Calculations on the reaction CH3C(O)NC* + O* → CH2C(O)NC* + OH* on Ru(10-15) with rev-vdW-DF2 (remark: this method missed its lab check; the barrier may be too low, as DFT didn't follow the whole path) yield a transition-state energy relative to the separately adsorbed reactants of 1.43 eV.
Calculations on an O atom (in C2H3O; bonded to C, and to Si of the surface) of reacted acetic acid (split into C2H3O (on N and Si) and OH (on Si)) on bare β-Si3N4(0001) (coverage 0.67 per nm²) with PBEsol ΔSCF on r²SCAN+rVV10 geometries (remark: not checked against measurements; the surface is metastable, as it has a lower form; other products may be lower; less sure, as electrons probably drifted into a level that the hole pulls down) yield an EB(O 1s) − EB(O 1s, O bonded to C in AcOH gas) of 0.72 eV.
With r²SCAN, we obtain for an O atom (neighbours Ga at 1.81 Å (which has 4 O), Zn at 1.91 Å (4 O), In at 2.13 Å (5 O); 2.66 Å from the defect) at interstitial H (charge -1; as H on metal; nearest metals In at 1.8 Å, Zn at 2.7 Å, Zn at 2.7 Å, Ga at 2.9 Å and Ga at 3.3 Å) in InGaZnO4 (amorphous, low density, 5.24 g/cm³) (remark: such values missed their lab check; a learned potential made the glass; usually not the lowest form at this charge) a ¹⁷O QCC (C_Q) of 4.68 MHz and an asymmetry parameter η of the electric field gradient tensor of 0.72.
With RPBE//rev-vdW-DF2, we obtain for the reaction Rh(CH3C(O)CHC(CH2)O)(acac)* → Rh(acac)* + CH3C(O)CHC(CH2)O* on Si-terminated MnP-type RhSi(011) (axes b < a < c) (acac: acetylacetonate) (remark: the surface itself rearranges; the saddle is mainly another motion than the bond's breaking) a forward barrier Ea,fwd, referenced to the adsorbed reactant of 0.21 eV.
Calculations on CoCp2 adsorbed on Ir(111), with a quarter layer of O in fcc hollows (2×2) (molecular adsorbate, areal density 0.98 nm⁻²) with r²SCAN+rVV10 (remark: not checked against measurements) yield an electronic adsorption energy ΔE_ads, exothermic negative of -1.88 eV.
With B3LYP-D4/C-PCM, we obtain for the aqueous cleavage of the Ge-O bond of GeF3-OSiH3 (a cluster model of SiGe's oxide) by F⁻ (3 further explicit waters, etchant at 1 mol/L, associative path) (remark: this method missed its lab check) a free energy rise between the two structures that determine the ωB97M-V barrier (25 °C) of 46.4 kJ/mol.
Calculations on Pt(CH3)(CO) adsorbed on Si-terminated PtSi(011) (axes b < a < c) with RPBE//rev-vdW-DF2 (remark: the same calculation in rev-vdW-DF2 missed its lab check; a pose with a barely broken bond is lower; some starts fell apart, so it may be short-lived) yield a formation energy (reference phases: Pt(s), CH4(g), H2O(g), H2(g)) of 2.11 eV.
Calculations on the gas-phase reaction MoCl3(NH2)2 → MoCl3(NH2) + NH2 with ωB97M(2)//PBE0-D3(BJ) (remark: not checked against measurements) yield a BDE at 298 K of 254.0 kJ/mol.